Calculated properties

Q: What does r²SCAN+D3(BJ) give for Cu$_\text{i}^{×}$ in GaAl$_{3}$P$_{2}$As$_{2}$ [No. 160] (32-atom host supercell, chemical potentials taken from the elemental phases)?
A: The formation energy E$_{f}$ is 2.2 eV.

Task: estimate the rVV10 result for AgBrCl [No. 8].
Answer: V/N 26 Å^3/atom